Relaxed structures from a DFT study of the reaction Sn-O + HF → Sn-F + H-O of one molecule with one Sn-O bond in amorphous ZnSnO3

They can include metastable forms, forms that only their symmetry keeps from distorting, and reference structures, such as a clean host or a free molecule. Many lattices were held, and may come from another functional. Learned potentials proposed many of the starting structures, and made any amorphous part.

A cell of the film with the gas or its products, at a minimum along the reaction's path (1 F, 1 H, 63 O, 21 Sn and 21 Zn atoms), relaxed in r2SCAN+rVV10:
107
Lattice="10.8357 0.1535 0.0463 0.1577 10.8303 0.1235 0.0515 0.1211 10.7823" pbc="T T T"
Zn 6.116 5.106 0.152
Sn 9.109 2.801 0.266
Sn 0.861 4.474 0.273
O 1.471 8.927 0.333
O 5.362 1.05 0.369
O 9.17 6.773 0.59
O 4.19 9.36 0.649
O 7.467 10.29 0.603
Sn 3.95 2.507 0.672
Zn 3.816 7.438 0.844
Zn 7.86 8.224 0.907
O 2.72 4.201 0.995
O 7.694 4.244 1.039
O 9.717 9.151 1.009
Zn 2.331 10.466 1.236
O 0.198 2.826 1.252
Sn 0.224 7.528 1.352
Sn 5.709 10.135 1.646
O 5.043 6.067 1.672
Sn 9.289 10.923 1.802
O 8.266 1.872 1.853
Zn 8.835 5.482 2.103
O 2.74 1.575 2.21
O 4.869 3.314 2.32
O 2.572 6.902 2.279
O 6.503 8.407 2.327
O 10.829 5.791 2.398
Zn 6.857 3.193 2.471
Sn 3.544 4.948 2.683
O 0.019 0.379 2.782
Sn 0.897 2.224 3.061
O 2.857 9.938 3.06
O 5.366 0.188 3.282
F 8.921 7.571 3.297
O 0.313 8.358 3.296
Sn 5.945 6.779 3.415
O 7.447 5.391 3.491
H 9.84 7.883 3.548
O 2.027 3.939 3.617
O 8.648 10.299 3.61
Sn 3.515 0.724 3.931
Sn 2.35 8.181 3.9
O 10.28 3.539 4.001
Zn 7.08 0.513 4.329
O 7.066 2.452 4.311
O 4.704 5.321 4.305
O 4.38 8.06 4.255
Sn 0.483 5.099 4.403
Sn 10.46 10.188 4.616
O 1.737 1.352 4.776
O 1.922 6.473 4.83
Zn 8.838 2.749 4.946
Zn 5.605 3.645 4.882
O 4.277 2.229 5.174
O 6.695 7.371 5.224
Zn 8.056 5.904 5.344
O 1.439 9.409 5.405
O 9.721 1.008 5.524
O 9.922 6.276 5.478
Sn 5.407 8.868 5.781
O 3.984 10.402 5.869
Zn 2.535 2.893 5.97
O 9.639 9.071 6.059
O 6.686 10.363 6.087
O 1.189 4.241 6.214
O 6.7 4.644 6.287
Zn 2.523 5.807 6.554
Zn 5.391 5.986 6.74
Zn 4.79 1.108 6.764
O 8.667 2.96 6.917
Sn 2.156 10.521 6.924
Sn 10.296 7.537 7.165
Zn 8.05 9.507 7.196
O 3.948 4.819 7.267
O 4.965 7.751 7.327
O 2.795 1.45 7.435
Sn 9.709 1.34 7.516
O 1.487 7.139 7.462
Zn 0.237 4.21 7.949
O 8.275 7.735 7.889
O 0.455 10.668 7.927
O 5.949 1.899 8.001
Sn 7.084 3.541 7.974
O 9.908 5.824 8.132
O 2.848 9.502 8.505
O 8.561 10.877 8.538
O 10.779 2.562 8.608
Zn 1.763 2.074 9.039
O 7.07 5.175 9.033
O 5.702 10.111 8.993
O 10.644 8.427 9.072
Zn 3.627 4.993 9.184
Zn 5.497 8.079 9.155
O 1.831 4.106 9.297
Sn 1.839 7.922 9.306
Sn 6.775 0.708 9.549
Sn 8.562 6.459 9.486
O 7.818 2.453 9.617
O 3.673 7.028 9.739
Zn 3.955 10.574 9.703
Zn 10.351 10.151 9.835
O 4.906 3.886 10.156
O 9.911 4.583 10.287
O 2.789 1.214 10.427
O 6.814 7.322 10.351
O 9.931 0.968 10.733
O 1.119 6.525 10.682

A cell of the film with the gas or its products, at a minimum along the reaction's path (1 F, 1 H, 63 O, 21 Sn and 21 Zn atoms), relaxed in r2SCAN+rVV10:
107
Lattice="10.8357 0.1535 0.0463 0.1577 10.8303 0.1235 0.0515 0.1211 10.7823" pbc="T T T"
Zn 6.115 5.045 0.139
Sn 9.116 2.807 0.288
Sn 0.845 4.493 0.284
O 1.392 8.979 0.29
O 5.321 1.043 0.354
O 9.131 6.775 0.613
O 4.182 9.326 0.576
O 7.428 10.314 0.61
Sn 3.918 2.492 0.663
Zn 3.865 7.394 0.816
Zn 7.819 8.247 0.895
O 2.714 4.2 0.98
O 9.661 9.16 1.004
O 7.688 4.238 1.053
O 0.195 2.845 1.267
Zn 2.299 10.442 1.251
Sn 0.147 7.554 1.407
O 5.089 6.008 1.631
Sn 5.646 10.139 1.634
Sn 9.273 10.934 1.802
O 8.264 1.882 1.877
Zn 8.812 5.484 2.117
O 2.733 1.568 2.212
O 4.856 3.281 2.313
O 2.689 6.863 2.302
O 6.418 8.394 2.271
O 10.789 5.821 2.435
Zn 6.836 3.182 2.479
Sn 3.557 4.924 2.672
O 0.028 0.379 2.763
O 3.025 9.921 3.026
Sn 0.904 2.218 3.07
O 0.497 8.466 3.196
O 5.411 0.206 3.278
F 8.821 7.712 3.328
Sn 5.929 6.752 3.382
O 7.446 5.386 3.517
O 2.024 3.949 3.606
O 8.645 10.303 3.611
Sn 3.557 0.744 3.934
Sn 2.417 8.18 3.877
O 10.296 3.536 4.008
H 8.14 7.922 4.038
Zn 7.107 0.547 4.331
O 7.075 2.481 4.329
O 4.724 5.307 4.29
O 4.429 7.992 4.315
Sn 0.479 5.116 4.397
Sn 10.486 10.101 4.557
O 1.771 1.346 4.773
O 1.903 6.499 4.837
Zn 8.871 2.706 4.925
Zn 5.616 3.663 4.922
O 6.971 7.621 4.967
O 4.299 2.238 5.197
Zn 8.035 5.854 5.385
O 1.486 9.406 5.38
O 9.769 0.96 5.494
O 9.898 6.244 5.488
Sn 5.51 8.894 5.729
O 4.034 10.387 5.858
Zn 2.538 2.876 5.982
O 9.674 9.058 6.056
O 6.735 10.416 6.106
O 1.202 4.24 6.208
O 6.702 4.683 6.32
Zn 2.535 5.807 6.53
Zn 4.827 1.082 6.78
O 8.669 2.918 6.893
Sn 2.183 10.496 6.908
Zn 5.422 5.933 7.016
Sn 10.292 7.501 7.153
Zn 8.094 9.517 7.207
O 3.924 4.81 7.302
O 5.159 7.76 7.282
O 2.809 1.423 7.443
Sn 9.738 1.3 7.483
O 1.47 7.089 7.493
O 8.262 7.714 7.832
Zn 0.236 4.214 7.938
O 5.961 1.927 8.006
Sn 7.138 3.53 7.989
O 0.492 10.647 7.952
O 9.863 5.794 8.13
O 2.872 9.445 8.473
O 8.568 10.887 8.545
O 10.77 2.557 8.574
O 5.671 10.165 8.948
Zn 1.739 2.065 9.029
O 7.034 5.195 9.018
O 10.601 8.395 9.072
Zn 3.588 4.977 9.221
Zn 5.476 8.159 9.155
O 1.796 4.111 9.306
Sn 1.809 7.915 9.324
Sn 8.544 6.497 9.479
Sn 6.77 0.719 9.551
O 7.811 2.468 9.648
O 3.662 7.018 9.709
Zn 3.912 10.589 9.676
Zn 10.405 10.144 9.866
O 4.887 3.859 10.147
O 9.9 4.592 10.299
O 6.817 7.377 10.305
O 2.749 1.208 10.426
O 9.925 0.98 10.741
O 1.115 6.558 10.76

A cell of the film with the gas or its products, at a minimum along the reaction's path (1 F, 1 H, 63 O, 21 Sn and 21 Zn atoms), relaxed in r2SCAN+rVV10:
107
Lattice="10.8357 0.1535 0.0463 0.1577 10.8303 0.1235 0.0515 0.1211 10.7823" pbc="T T T"
Zn 6.121 5.104 0.162
Sn 9.105 2.819 0.29
Sn 0.86 4.472 0.326
O 5.349 1.053 0.373
O 1.449 8.884 0.36
O 9.193 6.741 0.462
O 4.169 9.358 0.63
O 7.451 10.303 0.613
Sn 3.951 2.506 0.697
Zn 3.819 7.424 0.857
O 9.693 9.176 0.942
O 2.725 4.189 1.026
O 7.725 4.282 1.047
Zn 7.875 8.173 1
Zn 2.323 10.427 1.22
O 0.197 2.807 1.281
Sn 10.937 7.643 1.317
Sn 5.687 10.134 1.633
O 5.072 6.045 1.676
Sn 9.256 10.927 1.787
O 8.26 1.89 1.877
Zn 8.826 5.539 2.125
O 2.739 1.566 2.24
O 4.881 3.31 2.341
O 10.887 5.749 2.334
O 2.636 6.874 2.326
O 6.434 8.406 2.32
Zn 6.876 3.262 2.514
Sn 3.561 4.938 2.704
O 10.842 0.508 2.831
F 8.905 7.448 2.884
Sn 0.896 2.203 3.075
O 2.829 9.916 3.06
O 5.35 0.175 3.28
O 0.288 8.321 3.284
Sn 5.965 6.766 3.424
O 7.414 5.313 3.533
O 2.039 3.915 3.645
O 8.633 10.287 3.6
H 10.426 7.861 3.691
Sn 3.51 0.708 3.946
Sn 2.403 8.156 3.919
O 10.28 3.528 4.018
Zn 7.069 0.527 4.308
O 7.045 2.457 4.338
O 4.698 5.33 4.33
O 4.401 8.05 4.284
Sn 0.497 5.065 4.418
Sn 10.431 10.241 4.635
O 1.717 1.317 4.804
Zn 5.587 3.654 4.917
O 1.897 6.476 4.851
Zn 8.807 2.794 4.963
O 4.26 2.221 5.188
O 6.749 7.412 5.193
Zn 8.066 5.917 5.342
O 9.935 6.351 5.382
O 1.417 9.391 5.381
O 9.664 1.037 5.521
Sn 5.436 8.871 5.786
O 3.974 10.377 5.865
Zn 2.519 2.878 5.997
O 9.626 9.082 6.036
O 6.671 10.403 6.088
O 1.175 4.239 6.244
O 6.702 4.665 6.304
Zn 2.522 5.783 6.566
Zn 4.806 1.091 6.767
Zn 5.401 5.987 6.81
O 8.669 2.991 6.941
Sn 2.142 10.518 6.908
Sn 10.301 7.55 7.139
Zn 8.053 9.557 7.179
O 3.95 4.817 7.294
O 4.998 7.762 7.338
O 2.813 1.424 7.449
Sn 9.707 1.362 7.512
O 1.478 7.116 7.473
O 8.253 7.774 7.825
O 0.412 10.63 7.862
O 5.947 1.915 8.007
Sn 7.078 3.554 7.99
Zn 0.223 4.244 8.036
O 9.828 5.821 8.054
O 10.849 2.543 8.544
O 2.82 9.502 8.504
O 8.555 10.9 8.544
O 7.022 5.205 9.031
O 5.683 10.144 8.982
Zn 1.804 2.097 9.051
O 10.63 8.422 9.056
Zn 3.626 4.994 9.213
Zn 5.466 8.12 9.184
O 1.843 4.109 9.334
Sn 1.832 7.918 9.313
Sn 8.501 6.525 9.41
Sn 6.764 0.729 9.562
O 7.806 2.477 9.637
O 3.678 7.039 9.743
Zn 3.93 10.592 9.683
Zn 10.293 10.158 9.8
O 4.907 3.881 10.177
O 9.971 4.522 10.227
O 6.816 7.373 10.35
O 2.778 1.21 10.456
O 9.908 0.983 10.725
O 1.138 6.51 10.669

A cell of the film after the reaction (1 F, 1 H, 63 O, 21 Sn and 21 Zn atoms), relaxed in r2SCAN+rVV10:
107
Lattice="10.8357 0.1535 0.0463 0.1577 10.8303 0.1235 0.0515 0.1211 10.7823" pbc="T T T"
Zn 6.122 5.099 0.161
Sn 9.103 2.819 0.29
Sn 0.86 4.471 0.326
O 5.34 1.052 0.37
O 1.439 8.878 0.373
O 9.181 6.734 0.453
O 4.163 9.358 0.635
O 7.444 10.308 0.609
Sn 3.946 2.506 0.698
Zn 3.825 7.42 0.861
O 9.682 9.178 0.929
O 2.726 4.19 1.026
O 7.725 4.277 1.048
Zn 7.861 8.176 0.988
Zn 2.311 10.423 1.232
O 0.195 2.808 1.282
Sn 10.91 7.64 1.325
Sn 5.683 10.137 1.634
O 5.084 6.042 1.672
Sn 9.255 10.927 1.783
O 8.261 1.888 1.88
Zn 8.823 5.536 2.124
O 2.741 1.565 2.241
O 4.881 3.307 2.341
O 10.881 5.747 2.336
O 2.653 6.866 2.335
O 6.43 8.408 2.315
Zn 6.875 3.258 2.514
Sn 3.568 4.938 2.704
O 10.848 0.502 2.821
F 8.912 7.46 2.852
Sn 0.897 2.203 3.073
O 2.837 9.916 3.065
O 5.351 0.178 3.281
O 0.301 8.316 3.288
Sn 5.971 6.766 3.422
O 7.426 5.321 3.535
O 2.042 3.916 3.644
O 8.638 10.286 3.596
H 10.474 7.845 3.737
Sn 2.414 8.154 3.919
Sn 3.511 0.709 3.95
O 10.283 3.528 4.02
Zn 7.075 0.527 4.302
O 7.046 2.459 4.338
O 4.708 5.327 4.329
O 4.41 8.048 4.284
Sn 0.503 5.064 4.418
Sn 10.437 10.242 4.629
O 1.715 1.321 4.799
Zn 5.589 3.649 4.924
O 1.902 6.478 4.856
Zn 8.807 2.799 4.963
O 4.259 2.22 5.197
O 6.763 7.426 5.183
Zn 8.074 5.931 5.346
O 9.944 6.367 5.367
O 1.42 9.387 5.384
O 9.667 1.038 5.514
Sn 5.444 8.872 5.783
O 3.974 10.374 5.868
Zn 2.508 2.869 6.001
O 9.635 9.087 6.034
O 6.673 10.409 6.085
O 1.178 4.243 6.246
O 6.71 4.671 6.306
Zn 2.524 5.784 6.573
Zn 4.802 1.085 6.776
Zn 5.402 5.985 6.814
O 8.663 2.981 6.94
Sn 2.144 10.504 6.918
Sn 10.306 7.552 7.136
Zn 8.057 9.561 7.168
O 3.955 4.819 7.301
O 4.995 7.762 7.33
O 2.807 1.417 7.452
Sn 9.709 1.355 7.506
O 1.48 7.119 7.481
O 8.251 7.774 7.804
O 0.407 10.617 7.862
O 5.944 1.919 8.007
Sn 7.079 3.556 7.994
Zn 0.217 4.244 8.04
O 9.82 5.82 8.043
O 10.856 2.54 8.525
O 2.817 9.497 8.519
O 8.552 10.898 8.542
O 7.023 5.206 9.038
O 5.668 10.155 8.974
Zn 1.803 2.1 9.053
O 10.618 8.412 9.06
Zn 3.627 4.998 9.219
Zn 5.448 8.131 9.177
O 1.843 4.112 9.334
Sn 1.824 7.915 9.328
Sn 8.495 6.539 9.398
Sn 6.759 0.73 9.559
O 7.801 2.478 9.639
O 3.674 7.037 9.748
Zn 3.922 10.598 9.697
Zn 10.28 10.155 9.794
O 4.906 3.878 10.178
O 9.977 4.513 10.218
O 6.811 7.394 10.331
O 2.766 1.212 10.463
O 9.906 0.986 10.721
O 1.13 6.511 10.681

A cell of the film with the gas or its products, at a minimum along the reaction's path (1 F, 1 H, 63 O, 21 Sn and 21 Zn atoms), relaxed in r2SCAN+rVV10:
107
Lattice="10.7481 0.1436 -0.1822 0.1465 10.5261 0.0499 -0.184 0.0464 11.1782" pbc="T T T"
O 6.611 7.5 -0.074
O 1.643 6.455 0.507
Sn 4.821 8.227 0.549
Zn 6.243 5.456 0.585
O 4.546 6.274 0.737
O 5.898 9.943 0.777
O 0.034 1.228 0.857
O 9.293 3.873 0.957
O 9.223 7.126 1.032
Zn 7.894 8.683 0.981
Sn 3.069 5.075 1.143
O 3.461 1.134 1.218
O 1.547 3.664 1.393
Sn 0.302 7.655 1.432
O 9.047 10.249 1.508
Zn 5.554 1.38 1.584
O 4.363 3.593 1.873
O 1.255 9.347 1.865
O 6.966 4.946 2.246
Sn 10.567 0.346 2.427
O 4.01 8.459 2.373
Sn 2.765 2.494 2.541
Zn 2.954 10.152 2.601
Sn 8.413 3.516 2.711
O 6.798 7.984 2.674
O 6.78 2.266 2.927
O 3.176 5.552 3.169
O 1.492 1.169 3.312
O 0.752 6.988 3.286
O 9.707 1.998 3.477
Zn 5.367 3.852 3.545
O 9.232 5.282 3.45
O 4.607 0.369 3.557
Sn 7.487 6.354 3.627
Sn 5.513 9.082 3.807
Sn 2.83 7.34 3.954
O 10.443 9.875 4.141
H 9.23 1.672 4.299
O 3.579 2.819 4.345
O 2.588 9.233 4.437
O 1.009 3.987 4.72
O 6.307 5.139 4.735
Zn 6.894 1.47 4.753
F 8.185 3.379 4.797
Sn 0.044 5.73 4.764
O 4.79 7.542 4.818
O 8.68 7.48 4.806
O 6.988 9.929 4.928
Zn 0.64 2.184 5.007
Zn 3.628 1.02 5.256
Zn 2.866 4.462 5.251
Sn 8.993 9.45 5.398
O 1.879 6.394 5.51
O 8.671 0.959 5.816
Zn 1.303 9.603 5.784
O 5.789 2.492 5.924
O 1.68 0.973 6.08
O 4.246 4.964 6.544
O 10.105 5.896 6.487
Sn 6.322 4.292 6.622
O 10.605 8.896 6.569
Zn 8.439 6.802 6.734
Zn 4.597 6.911 6.702
O 4.634 10.589 6.805
Zn 6.497 9.953 7.041
O 10.533 2.686 7.223
O 6.642 6.298 7.173
O 3.179 8.15 7.186
O 8.113 8.857 7.158
Zn 1.572 7.028 7.335
O 8.094 3.733 7.573
Sn 8.722 1.782 7.692
Zn 4.918 1.874 7.663
O 3.09 2.742 7.778
Zn 10.061 4.52 7.815
Sn 1.457 1.654 8.03
O 6.876 0.998 8.205
O 1.852 5.263 8.268
Sn 3.802 9.546 8.417
O 5.549 3.636 8.486
Sn 9.706 8.739 8.527
O 9.779 0.23 8.618
Sn 3.702 4.59 8.594
O 1.94 10.3 8.625
O 5.771 8.978 8.787
O 4.613 6.403 8.916
O 8.601 7.09 9.023
O 0.711 7.642 8.972
Sn 6.529 6.942 9.158
O 4.266 0.796 9.43
O 8.935 2.3 9.844
Zn 7.03 3.284 9.841
O 10.297 4.851 9.806
Zn 1.08 5.955 9.862
Sn 6.111 0.226 10.033
O 1.266 2.204 9.966
O 7.122 5.179 10.215
Zn 1.501 9.126 10.164
O 7.952 9.704 10.236
O 3.352 8.811 10.345
O 3.308 4.08 10.536
Zn 3.172 2.065 10.615
Sn 9.279 0.409 10.7
O 10.476 9.131 10.667
Zn 8.876 5.779 10.863
O 6.373 1.919 11.071
Sn -0.117 3.091 11.162

A cell of the film after the reaction (1 F, 1 H, 63 O, 21 Sn and 21 Zn atoms), relaxed in r2SCAN+rVV10:
107
Lattice="10.7481 0.1436 -0.1822 0.1465 10.5261 0.0499 -0.184 0.0464 11.1782" pbc="T T T"
O 6.457 1.88 -0.01
O 1.615 6.372 0.206
Zn 6.324 5.512 0.579
Sn 4.863 8.187 0.557
O 0.086 1.144 0.724
O 9.26 3.828 0.771
O 5.811 9.949 0.752
O 4.606 6.247 0.871
O 9.438 7.089 0.901
Zn 8.113 8.563 0.906
Sn 3.004 5.109 1.023
O 1.579 3.571 1.206
O 3.478 1.364 1.385
O 8.965 10.3 1.422
Zn 5.517 1.275 1.709
Sn 0.543 7.192 1.755
O 1.139 9.144 1.892
O 7.21 5.028 2.148
Sn 10.48 0.34 2.359
O 4.089 8.543 2.401
Zn 2.906 10.164 2.417
O 3.927 4.04 2.463
Sn 8.495 3.474 2.557
F 0.167 5.163 2.577
O 2.336 6.425 2.574
O 6.919 7.895 2.611
Sn 2.507 2.615 2.77
O 6.8 2.374 3.009
O 1.481 0.979 3.219
O 9.692 2.042 3.299
O 4.77 0.336 3.483
O 10.702 7.405 3.548
Sn 7.457 6.239 3.725
Sn 5.711 9.081 3.674
Zn 5.26 3.479 3.888
H 10.579 8.357 3.865
O 8.997 4.837 4.05
Sn 3.061 7.43 4.089
O 10.331 9.814 4.09
O 3.556 2.501 4.508
O 2.621 9.298 4.516
Zn 7.076 1.442 4.724
O 1.109 3.651 4.74
O 6.298 4.961 4.73
Sn 0.151 5.424 4.662
O 4.967 7.524 4.771
O 8.336 7.498 4.969
O 7.001 9.977 4.959
Zn 3.442 0.605 5.122
Zn -0.004 2.008 5.198
O 1.98 6.246 5.318
Sn 8.92 9.454 5.441
O 8.756 1.032 5.797
Zn 2.778 3.786 5.841
Zn 1.224 9.577 5.796
O 5.913 2.494 5.856
O 1.483 0.923 6.033
O 10.287 5.89 6.412
O 10.554 8.825 6.495
O 4.279 4.895 6.587
Sn 6.318 4.284 6.672
Zn 4.669 6.84 6.725
Zn 8.546 6.743 6.775
O 4.572 10.526 6.792
O 3.218 8.038 7.121
Zn 6.443 9.916 7.076
O 10.525 2.661 7.162
O 6.659 6.286 7.163
Zn 1.581 6.883 7.168
O 8.114 8.952 7.234
O 8.153 3.742 7.36
Zn 4.889 1.812 7.546
O 3.042 2.716 7.596
Sn 8.662 1.781 7.697
Zn 10.058 4.484 7.694
Sn 1.424 1.54 7.986
O 6.802 1.008 8.188
O 1.95 5.159 8.179
Sn 3.76 9.459 8.413
O 9.803 0.29 8.497
O 5.576 3.533 8.499
Sn 9.777 8.76 8.491
O 1.911 10.191 8.609
Sn 3.781 4.552 8.663
O 0.765 7.59 8.808
O 5.728 8.937 8.779
O 8.651 7.06 8.91
O 4.664 6.361 8.971
Sn 6.581 6.961 9.138
O 4.207 0.779 9.41
Zn 0.955 5.879 9.637
O 10.259 4.742 9.661
O 8.847 2.273 9.788
O 1.338 2.233 9.867
Zn 6.992 3.267 9.98
Sn 6.055 0.258 10.055
O 7.15 5.178 10.166
Zn 1.496 8.886 10.248
O 7.888 9.726 10.181
O 3.357 8.744 10.365
O 10.419 9.15 10.454
Sn 9.274 0.367 10.611
O 3.506 4.012 10.599
Zn 3.153 2.008 10.705
Zn 8.94 5.743 10.795
Sn -0.099 3.031 11.069
O 6.489 7.547 11.091

A cell of the film after the reaction (1 F, 1 H, 63 O, 21 Sn and 21 Zn atoms), relaxed in r2SCAN+rVV10:
107
Lattice="10.8357 0.1535 0.0463 0.1577 10.8303 0.1235 0.0515 0.1211 10.7823" pbc="T T T"
O 9.982 0.712 0.113
H 0.03 0.944 0.208
Sn 0.816 4.431 0.229
Zn 6.054 5.064 0.164
O 5.245 1.002 0.333
O 1.366 8.901 0.34
Sn 8.977 2.909 0.384
O 4.189 9.315 0.582
Sn 3.867 2.475 0.698
O 9.079 6.825 0.689
O 7.436 10.343 0.67
Zn 3.818 7.4 0.865
Zn 7.746 8.241 0.901
O 2.666 4.193 0.973
O 9.621 9.141 1.09
O 0.122 2.782 1.23
O 7.568 4.224 1.183
Zn 2.383 10.359 1.173
Sn 0.151 7.54 1.459
O 5.053 6.048 1.691
Sn 5.625 10.147 1.675
O 8.22 1.834 1.908
Sn 9.19 10.863 1.957
Zn 8.774 5.504 2.121
O 2.695 1.606 2.248
O 4.811 3.285 2.329
O 2.592 6.892 2.303
O 6.463 8.437 2.363
O 10.709 5.87 2.51
Zn 6.756 3.12 2.593
Sn 3.528 4.941 2.678
O 10.74 0.564 2.914
O 2.969 9.954 3.002
Sn 0.854 2.233 3.084
O 5.39 0.286 3.285
O 0.399 8.472 3.28
O 7.503 5.554 3.542
Sn 5.906 6.796 3.463
O 1.964 3.984 3.56
O 8.581 10.176 3.73
Sn 2.378 8.24 3.886
Sn 3.515 0.753 3.957
O 10.274 3.555 4.059
O 4.701 5.293 4.298
O 4.391 8.052 4.291
Zn 7.087 0.514 4.442
O 7.05 2.475 4.443
Sn 0.476 5.192 4.391
O 1.72 1.335 4.737
Sn 10.449 10.104 4.674
O 1.911 6.586 4.842
Zn 8.868 2.733 5.045
Zn 5.521 3.671 5.067
O 6.755 7.468 5.21
O 4.183 2.247 5.287
Zn 8.026 5.951 5.415
O 1.471 9.462 5.447
O 9.881 6.33 5.463
O 9.621 0.913 5.591
Sn 5.424 8.847 5.833
O 3.986 10.346 5.817
Zn 2.304 2.84 5.933
O 1.279 4.472 6.129
O 9.711 9.079 6.217
O 6.677 10.375 6.195
O 6.765 4.64 6.36
Zn 2.643 5.904 6.503
Zn 4.919 1.037 6.745
O 8.886 2.998 7.055
Zn 5.576 5.967 7.119
Sn 2.228 10.402 7.056
Sn 10.278 7.426 7.19
O 0.842 2.241 7.257
O 4 4.892 7.326
Zn 8.102 9.531 7.296
O 5.01 7.743 7.393
Sn 9.958 1.341 7.543
O 1.457 7.084 7.525
O 3.199 1.041 7.765
Zn 0.237 4.12 7.756
O 6.117 1.881 7.945
O 8.242 7.672 7.878
Sn 7.232 3.514 8.026
O 9.847 5.679 8.134
O 0.547 10.581 8.19
O 2.9 9.3 8.578
O 8.678 10.916 8.654
Zn 1.928 2.112 8.886
O 5.733 10.108 9.011
O 7.055 5.164 9.071
O 1.721 4.064 9.249
Zn 3.58 4.957 9.208
Zn 5.395 8.132 9.247
O 10.521 8.222 9.163
F 10.277 2.545 9.305
Sn 1.78 7.826 9.383
Sn 8.583 6.477 9.532
Sn 6.776 0.701 9.566
Zn 3.928 10.683 9.592
O 7.708 2.473 9.795
O 3.622 6.933 9.797
Zn 10.241 9.982 9.855
O 4.841 3.834 10.175
O 6.781 7.323 10.344
O 2.619 1.215 10.486
O 9.778 4.73 10.483
O 1.064 6.495 10.806

A cell of the film with the gas or its products, at a minimum along the reaction's path (1 F, 1 H, 63 O, 21 Sn and 21 Zn atoms), relaxed in r2SCAN+rVV10:
107
Lattice="10.7481 0.1436 -0.1822 0.1465 10.5261 0.0499 -0.184 0.0464 11.1782" pbc="T T T"
O 6.701 1.854 -0.039
Zn 5.721 4.825 0.434
O 10.706 1.462 0.623
O 1.367 6.759 0.617
Sn 4.887 8.186 0.607
O 9.222 3.824 0.689
O 4.497 6.273 0.759
O 5.914 9.977 0.766
Zn 7.818 8.728 0.943
Sn 2.785 5.383 1.18
O 3.521 1.255 1.317
O 9.061 7.061 1.293
Sn 10.807 8.098 1.398
O 1.422 3.759 1.47
O 9.341 9.92 1.533
Zn 5.583 1.244 1.705
O 4.267 3.848 1.826
O 1.274 9.523 1.886
O 7.026 4.877 1.97
O 3.977 8.506 2.384
Sn 10.597 0.549 2.458
Sn 8.449 3.445 2.486
Sn 2.758 2.687 2.567
O 6.682 7.988 2.575
Zn 2.97 10.246 2.592
O 6.809 2.31 2.973
O 2.938 5.659 3.146
Sn 7.69 6.362 3.196
O 1.554 1.298 3.329
O 9.665 2.134 3.367
O 0.619 7.181 3.39
O 4.722 0.359 3.539
Zn 5.386 3.896 3.483
O 9.246 5.048 3.486
Sn 5.489 9.017 3.856
Sn 2.771 7.435 3.968
O 10.529 10.037 4.172
O 3.683 2.907 4.329
O 6.605 5.062 4.539
O 2.675 9.338 4.486
O 8.709 7.475 4.576
Zn 7.012 1.377 4.716
Sn 0.079 5.719 4.709
O 1.007 3.95 4.825
O 4.737 7.466 4.812
O 7.026 9.854 4.905
Zn 0.344 2.174 5.05
Zn 3.613 1.01 5.161
Sn 9.053 9.429 5.316
Zn 2.803 4.385 5.473
O 1.912 6.386 5.476
O 8.649 0.915 5.838
O 5.905 2.472 5.842
Zn 1.312 9.699 5.769
O 1.718 1.058 6.032
Sn 6.403 4.313 6.445
O 10.06 5.947 6.386
Zn 8.347 6.754 6.456
O 10.665 8.852 6.494
O 4.338 4.867 6.576
Zn 4.611 6.824 6.702
O 4.657 10.555 6.743
Zn 6.559 9.889 7.02
O 8.17 8.729 7.054
O 10.615 2.633 7.212
O 8.222 3.726 7.158
O 6.644 6.272 7.154
O 3.24 8.07 7.223
Zn 1.598 7.006 7.264
Zn 5.007 1.81 7.519
Sn 8.729 1.816 7.637
Zn 10.445 4.559 7.661
O 3.234 2.706 7.841
O 1.73 5.081 7.921
Sn 1.558 1.609 7.996
O 6.886 0.978 8.179
F 5.819 3.593 8.326
Sn 9.743 8.647 8.418
Sn 3.866 9.504 8.401
O 1.996 10.256 8.622
O 9.914 10.67 8.571
Sn 3.542 4.568 8.711
O 5.836 8.924 8.703
O 4.61 6.261 8.928
O 0.762 7.586 8.896
Sn 6.524 6.865 9.171
O 8.595 7.123 9.162
O 4.347 0.742 9.399
O 9.088 2.257 9.693
O 10.232 4.859 9.722
Zn 0.992 5.978 9.863
Sn 6.177 0.238 10.019
O 1.416 2.175 9.96
H 5.258 2.96 10.139
Zn 1.592 8.914 10.202
O 7.031 5.127 10.256
O 7.999 9.767 10.31
Zn 7.608 3.319 10.366
O 4.465 3.484 10.355
O 2.408 4.83 10.445
O 3.45 8.798 10.352
Sn 9.443 0.354 10.585
Zn 3.242 1.871 10.645
O 10.523 9.081 10.594
Zn 8.794 5.892 10.872
O 6.431 7.61 11.027
Sn 0.041 3.171 11.07
